{"compound": "Li5Sc4WIr4AuSn5", "space_group": "#82", "system": "start: r²SCAN", "method": "GW (G₀W₀@r2SCAN)", "calculated band-gap energy [eV]": 1.01}